Calculated properties

Mn at the (11-23)[1-100] symmetric tilt grain boundary in hcp Ru, substituting on the most open Ru site, one solute atom per 0.83 nm² by r²SCAN (remark: this method missed its lab check) → solute segregation energy, referenced to a substitutional site in bulk Ru (negative values favour segregation) -0.63 eV